Simulation summary

1. the gas-phase dissociative ionization e⁻ + InMePh → InPh + CH3⁺ + 2 e⁻: PBE0-D3(BJ)//ωB97X-D3(BJ) (remark: not checked against measurements) 0 K thermochemical threshold energy 11.06 eV